DFT results

Formula & System & Method & Remark & Result \\
\hline
SiOₓ (amorphous, x = 1.75, cell formula Si$_{40}$O$_{70}$) & reaction Si-Si + NH3 → Si-NH2 + H-Si of one molecule with one Si-Si bond, at one 2.37 Å bond picked for a low transition state, with the attacked Si bonded to 2 O and 2 Si, and the leaving Si to 3 O and 1 Si at angles of 103°, 112° and 117° to the bond & r2SCAN+rVV10 & the glass is a bond-switching model & theoretical zone-center band gap of the bare supercell before adding the molecule 4.66 eV; theoretical cell bandgap at the Γ point with the molecule adjacent, prior to reaction 4.95 eV; theoretical transition-state band gap at Γ 4.24 eV; theoretical E$_g$(Γ) of the product cell 5.60 eV \\
amorphous InGaZnO4 & reaction In-O + HBr → In-Br + H-O of one molecule with one In-O bond, at one 2.2 Å bond picked as typical, with the attacked In bonded to 5 O, and the leaving O to 2 Zn and 2 In at angles of 103°, 104° and 105° to the bond & PBE0-D3(BJ) on r2SCAN+rVV10 geometries & a learned potential made the glass; the molecule falls apart with no barrier & theoretical E$_g$(Γ) of the product cell 3.10 eV \\
amorphous SnO2 & reaction Sn-O + CH3OH → Sn-OCH3 + H-O of one molecule with one Sn-O bond, at one 2.11 Å bond picked as typical, with the attacked Sn bonded to 6 O, and the leaving O to 3 Sn at angles of 104° and 104° to the bond & PBE0-D3(BJ) on r2SCAN+rVV10 geometries & a learned potential made the glass; the molecule falls apart with no barrier & theoretical E$_g$(Γ) of the product cell 2.93 eV \\
amorphous Al3O3N & reaction Al-O + H2 → Al-H + H-O of one molecule with one Al-O bond, at one 1.79 Å bond picked as typical, with the attacked Al bonded to 2 O and 2 N, and the leaving O to 3 Al at angles of 119° and 139° to the bond & PBE0-D3(BJ) on r2SCAN+rVV10 geometries & a learned potential made the glass; the attacked bond doesn't fully break & theoretical transition-state band gap at Γ 5.16 eV; theoretical E$_g$(Γ) of the product cell 5.41 eV \\
non-crystalline Y$_2$Si$_2$O$_7$ & reaction Si-O + NH3 → Si-NH2 + H-O of one molecule with one Si-O bond, at one 1.61 Å bond picked for a low transition state, with the attacked Si bonded to 4 O, and the leaving O to 1 Si and 2 Y at angles of 120° and 130° to the bond & PBE0-D3(BJ) on r2SCAN+rVV10 geometries & a learned potential made the glass; the attacked bond doesn't fully break; a higher saddle may lie on the way & theoretical transition-state band gap at Γ 6.56 eV \\
amorphous SrTiO3 & reaction Ti-O + HF → Ti-F + H-O of one molecule with one Ti-O bond, at one 1.8 Å bond picked for a low transition state, with the attacked Ti bonded to 5 O, and the leaving O to 1 Ti and 3 Sr at angles of 100°, 100° and 106° to the bond & PBE0-D3(BJ) on r2SCAN+rVV10 geometries & a learned potential made the glass & theoretical zone-center band gap of the bare supercell before adding the molecule 5.65 eV \\
non-crystalline GeS$_2$ & reaction Ge-S + H2 → Ge-H + H-S of one molecule with one Ge-S bond, at one 2.26 Å bond picked as typical, with the attacked Ge bonded to 4 S, and the leaving S to 2 Ge at an angle of 83° to the bond & PBE0-D3(BJ) on r2SCAN+rVV10 geometries & a learned potential made the glass & theoretical zone-center band gap of the bare supercell before adding the molecule 3.29 eV; theoretical cell bandgap at the Γ point with the molecule adjacent, prior to reaction 3.27 eV; theoretical transition-state band gap at Γ 2.75 eV; theoretical E$_g$(Γ) of the product cell 3.26 eV \\
amorphous organosilicate dielectric (SiCOH) containing one -CH3 group per silicon atom (simulated as Si$_{22}$C$_{22}$O$_{33}$H$_{66}$) & reaction Si-O + CH3OH → Si-OCH3 + H-O of one molecule with one Si-O bond, at one 1.63 Å bond picked as typical, with the attacked Si bonded to 3 O and 1 C, and the leaving O to 2 Si at an angle of 148° to the bond & PBE0-D3(BJ) on r2SCAN+rVV10 geometries & the glass is a bond-switching model & theoretical zone-center band gap of the bare supercell before adding the molecule 7.66 eV; theoretical cell bandgap at the Γ point with the molecule adjacent, prior to reaction 7.35 eV; theoretical transition-state band gap at Γ 7.39 eV; theoretical E$_g$(Γ) of the product cell 7.72 eV \\
amorphous HfAl2O5 & reaction Hf-O + NH3 → Hf-NH2 + H-O of one molecule with one Hf-O bond, at one 3.89 Å bond picked for a low transition state, with the attacked Hf bonded to 6 O, and the leaving O to 1 Al and 2 Hf at angles of 64°, 67° and 134° to the bond & PBE0-D3(BJ) on r2SCAN+rVV10 geometries & a learned potential made the glass & theoretical zone-center band gap of the bare supercell before adding the molecule 6.34 eV; theoretical cell bandgap at the Γ point with the molecule adjacent, prior to reaction 6.55 eV \\
amorphous SiOCN with 11% H (modelled as Si40O40N18C10H14) & reaction Si-C + HCl → Si-Cl + H-C of one molecule with one Si-C bond, at one 2.03 Å bond picked for a low transition state, with the attacked Si bonded to 1 O, 1 N and 2 C, and the leaving C to 4 Si at angles of 99°, 115° and 116° to the bond & PBE0-D3(BJ) on r2SCAN+rVV10 geometries & the glass is a bond-switching model; the highest of 2 saddles & theoretical transition-state band gap at Γ 5.59 eV \\
non-crystalline Si$_4$O$_5$N$_2$ & reaction Si-O + HBr → Si-Br + H-O of one molecule with one Si-O bond, at one 1.61 Å bond picked as typical, with the attacked Si bonded to 3 O and 1 N, and the leaving O to 2 Si at an angle of 149° to the bond & r2SCAN+rVV10 & a learned potential made the glass & theoretical zone-center band gap of the bare supercell before adding the molecule 4.91 eV; theoretical cell bandgap at the Γ point with the molecule adjacent, prior to reaction 4.91 eV \\
non-crystalline GeO$_2$ & reaction Ge-O + HBr → Ge-Br + H-O of one molecule with one Ge-O bond, at one 1.74 Å bond picked for a low product, with the attacked Ge bonded to 4 O, and the leaving O to 2 Ge at an angle of 136° to the bond & PBE0-D3(BJ) on r2SCAN+rVV10 geometries & a learned potential made the glass & theoretical zone-center band gap of the bare supercell before adding the molecule 6.01 eV; theoretical cell bandgap at the Γ point with the molecule adjacent, prior to reaction 4.75 eV \\
Si-rich hydrogenated amorphous silicon nitride (a-SiN:H, 13 at.% H, Si$_{52}$N$_{56}$H$_{16}$ supercell) & reaction Si-Si + NH3 → Si-NH2 + H-Si of one molecule with one Si-Si bond, at one 2.34 Å bond picked as typical, with the attacked Si bonded to 3 N and 1 Si, and the leaving Si to 2 N and 2 Si at angles of 98°, 118° and 121° to the bond & PBE0-D3(BJ) on r2SCAN+rVV10 geometries & the glass is a bond-switching model; leaves out any barrier to the bond's final parting & theoretical transition-state band gap at Γ 3.88 eV \\
non-crystalline Ta$_3$N$_5$ & reaction Ta-N + H2 → Ta-H + H-N of one molecule with one Ta-N bond, at one 2.01 Å bond picked as typical, with the attacked Ta bonded to 6 N, and the leaving N to 4 Ta at angles of 87°, 94° and 152° to the bond & r2SCAN+rVV10 & a learned potential made the glass & theoretical zone-center band gap of the bare supercell before adding the molecule 1.72 eV; theoretical cell bandgap at the Γ point with the molecule adjacent, prior to reaction 1.71 eV \\
non-crystalline La$_2$Si$_2$O$_7$ & reaction Si-O + HBr → Si-Br + H-O of one molecule with one Si-O bond, at one 1.66 Å bond picked for a low transition state, with the attacked Si bonded to 4 O, and the leaving O to 2 Si at an angle of 123° to the bond & PBE0-D3(BJ) on r2SCAN+rVV10 geometries & a learned potential made the glass & theoretical zone-center band gap of the bare supercell before adding the molecule 6.96 eV; theoretical E$_g$(Γ) of the product cell 6.74 eV \\
non-crystalline In$_2$O$_3$ & reaction In-O + NH3 → In-NH2 + H-O of one molecule with one In-O bond, at one 2.21 Å bond picked for a low transition state, with the attacked In bonded to 5 O, and the leaving O to 4 In at angles of 86°, 94° and 146° to the bond & PBE0-D3(BJ) on r2SCAN+rVV10 geometries & a learned potential made the glass & theoretical zone-center band gap of the bare supercell before adding the molecule 2.75 eV; theoretical cell bandgap at the Γ point with the molecule adjacent, prior to reaction 2.85 eV; theoretical transition-state band gap at Γ 2.48 eV; theoretical E$_g$(Γ) of the product cell 2.72 eV \\
non-crystalline TiO$_2$ & reaction Ti-O + H2S → Ti-SH + H-O of one molecule with one Ti-O bond, at one 2.08 Å bond picked for a low transition state and for a low product, with the attacked Ti bonded to 5 O, and the leaving O to 2 Ti at an angle of 143° to the bond & PBE0-D3(BJ) on r2SCAN+rVV10 geometries & a learned potential made the glass & theoretical zone-center band gap of the bare supercell before adding the molecule 4.97 eV; theoretical cell bandgap at the Γ point with the molecule adjacent, prior to reaction 4.43 eV \\
BPSG with an atomic ratio B:P:Si = 3:2:14 (modeled as Si$_{28}$B$_6$P$_4$O$_{75}$) & reaction P-O + HBr → P-Br + H-O of one molecule with one P-O bond, at one 1.56 Å bond picked as typical, with the attacked P bonded to 4 O, and the leaving O to 1 P and 1 Si at an angle of 138° to the bond & PBE0-D3(BJ) on r2SCAN+rVV10 geometries & the glass is a bond-switching model & theoretical zone-center band gap of the bare supercell before adding the molecule 7.73 eV; theoretical cell bandgap at the Γ point with the molecule adjacent, prior to reaction 6.81 eV; theoretical transition-state band gap at Γ 5.23 eV; theoretical E$_g$(Γ) of the product cell 7.44 eV \\
amorphous LaAlO3 & reaction Al-O + H2S → Al-SH + H-O of one molecule with one Al-O bond, at one 1.72 Å bond picked as typical, with the attacked Al bonded to 4 O, and the leaving O to 1 Al and 2 La at angles of 127° and 127° to the bond & r2SCAN+rVV10 & a learned potential made the glass & theoretical zone-center band gap of the bare supercell before adding the molecule 4.15 eV \\
non-crystalline Hf$_2$Si$_2$O$_5$N$_2$ & reaction Hf-O + NH3 → Hf-NH2 + H-O of one molecule with one Hf-O bond, at one 2.03 Å bond picked as typical, with the attacked Hf bonded to 5 O and 1 N, and the leaving O to 1 Si and 2 Hf at angles of 84° and 131° to the bond & PBE0-D3(BJ) on r2SCAN+rVV10 geometries & a learned potential made the glass & theoretical zone-center band gap of the bare supercell before adding the molecule 5.32 eV; theoretical cell bandgap at the Γ point with the molecule adjacent, prior to reaction 5.22 eV \\
non-crystalline HfSiO$_4$ & reaction Si-O + CH3OH → Si-OCH3 + H-O of one molecule with one Si-O bond, at one 1.62 Å bond picked for a low transition state, with the attacked Si bonded to 4 O, and the leaving O to 1 Si and 2 Hf at angles of 93° and 171° to the bond & PBE0-D3(BJ) on r2SCAN+rVV10 geometries & a learned potential made the glass; the highest of 2 saddles; the attacked bond doesn't fully break; a higher saddle may lie on the way & theoretical transition-state band gap at Γ 6.13 eV \\
amorphous WO3 & reaction W-O + H2O → W-OH + H-O of one molecule with one W-O bond, at one 1.83 Å bond picked as typical, with the attacked W bonded to 6 O, and the leaving O to 2 W at an angle of 112° to the bond & PBE0-D3(BJ) on r2SCAN+rVV10 geometries & a learned potential made the glass; its cells are open ones, with large voids & theoretical zone-center band gap of the bare supercell before adding the molecule 4.34 eV; theoretical cell bandgap at the Γ point with the molecule adjacent, prior to reaction 4.31 eV \\
organosilicate glass (SiCOH) with 25% of its bridges as Si-CH$_2$-Si (Si$_{32}$C$_{16}$O$_{48}$H$_{32}$ model) & reaction Si-O + H2S → Si-SH + H-O of one molecule with one Si-O bond, at one 1.63 Å bond picked for a low transition state, with the attacked Si bonded to 3 O and 1 C, and the leaving O to 2 Si at an angle of 138° to the bond & PBE0-D3(BJ) on r2SCAN+rVV10 geometries & the glass is a bond-switching model & theoretical zone-center band gap of the bare supercell before adding the molecule 7.13 eV; theoretical cell bandgap at the Γ point with the molecule adjacent, prior to reaction 6.79 eV; theoretical transition-state band gap at Γ 6.61 eV; theoretical E$_g$(Γ) of the product cell 7.04 eV \\